Simulation summary

## Mo(110)-(2×1) with 0.5 ML of O in threefold hollow sites, surface Mo atom (bonded to O and 10 Mo, and to C of the adsorbate; 1.0 Å below the adsorbate-free surface's top heavy atom) beside intact adsorbed Mo(CO)6, surface coverage 0.89 nm⁻²
PBEsol ΔSCF on r²SCAN+rVV10 geometries results
remark: its lab check passed, but had no case like this; at best metastable, as a reacted form is lower
core-level Mo 3d5/2 binding energy (from the Fermi level, calibrated to one measured line): 227.97 eV
core-level Mo 3d5/2 binding-energy shift (relative to the substrate's own line): 0.08 eV

## (111)-oriented bixbyite Y2O3 with a bare surface, Mo atom (in ClMoO2; bonded to 2 O and Cl, and to 2 O of the surface) of reacted MoO2Cl2 (split into ClMoO2 (on O and Y) and Cl (on Y)), surface coverage 0.52 nm⁻²
HSE06 ΔSCF on r²SCAN+rVV10 geometries results
remark: its lab check passed, but had no case like this; its calibration, in a metal, may not carry over; other products may be lower; less sure, as electrons probably drifted into a level that the hole pulls down; functionals disagree widely; less sure for a transition metal in a compound
core-level Mo 3d5/2 binding energy (from the vacuum level of the adsorbate-free surface, calibrated to one measured line): 237.61 eV

## amorphous SiO2 sandwiched between Mo(110) electrodes with 1.8 additional O atoms/nm², Mo atom (bonded to 1 O at 2.31 Å, 10 Mo at 2.56 to 3.30 Å and 1 Si at 2.80 Å; 3.9 Å from the defect's centre; 0.3 Å outside the electrode's outer plane) at Cl on O's site (2.0 Å into the amorphous SiO2 from the electrode's outer plane) in a stack
r²SCAN ΔSCF results
remark: atoms' shifts narrowly missed their lab check; one small model of the interface; the stack has a lower, rebuilt form; includes a wider rearrangement of the stack; atoms move off their sites
core-level Mo 3d5/2 binding energy (from the Fermi level, calibrated to one measured line): 228.11 eV
core-level Mo 3d binding-energy shift (relative to the mean line inside the electrode without the defect): 0.03 eV

## bare, unpassivated NiSi(010) (space group No. 62, Pnma setting, b shortest), Mo atom (in Cl4Mo; bonded to 4 Cl, and to Si of the surface) of reacted MoCl5 (split into Cl4Mo (on Ni and Si) and Cl (on Si)), surface coverage 0.89 nm⁻²
RPBE ΔSCF on r²SCAN+rVV10 geometries results
remark: its lab check passed, but had no case like this; the thin slab distorts; the surface is metastable, as it has a lower form; its calibration, in a metal, may not carry over; other products may be lower; about the mean of a spin-split line; less sure for a transition metal in a compound
core-level Mo 3d5/2 binding energy (from the Fermi level, calibrated to one measured line): 227.89 eV

## bare a-InGaZnO4 surface, Mo atom (bonded to 6 F, and to O of the surface) of intact adsorbed MoF6, surface coverage 0.86 nm⁻²
r²SCAN ΔSCF on r²SCAN+rVV10 geometries results
remark: its lab check passed, but had no case like this; one small patch, and a learned potential made the glass; partly dissociated, with a bond stretched by over 18%; its calibration, in a metal, may not carry over; a bond of the surface opens; less sure, as electrons probably drifted into a level that the hole pulls down; functionals disagree widely; less sure for a transition metal in a compound
core-level Mo 3d5/2 binding energy (from the vacuum level of the adsorbate-free surface, calibrated to one measured line): 240.30 eV

## clean W(110), Mo atom (in Cl2Mo; bonded to 2 Cl, and to 4 W of the surface) of reacted MoOCl4 (split into Cl2Mo (on W), O (on W) and 2 × Cl (on W)), surface coverage 0.88 nm⁻²
r²SCAN ΔSCF on r²SCAN+rVV10 geometries results
remark: its lab check passed, but had no case like this; its calibration, in a metal, may not carry over; other products may be lower; less sure for a transition metal in a compound
core-level Mo 3d5/2 binding energy (from the Fermi level, calibrated to one measured line): 227.50 eV

## hydroxylated monoclinic ZrO2(-111), with 4.5 bridging OH per nm², Mo atom (bonded to 6 C) of intact adsorbed Mo(CO)6, coverage 0.75 per nm²
r²SCAN ΔSCF on r²SCAN+rVV10 geometries results
remark: its lab check passed, but had no case like this; its calibration, in a metal, may not carry over; less sure for a transition metal in a compound
core-level Mo 3d5/2 binding energy (from the vacuum level of the adsorbate-free surface, calibrated to one measured line): 234.25 eV

## bare TiN(100) surface, Mo atom (bonded to 6 C) of intact adsorbed Mo(CO)6, surface coverage 0.86 nm⁻²
r²SCAN ΔSCF on r²SCAN+rVV10 geometries results
remark: its lab check passed, but had no case like this; its calibration, in a metal, may not carry over; less sure for a transition metal in a compound
core-level Mo 3d5/2 binding energy (from the Fermi level, calibrated to one measured line): 228.78 eV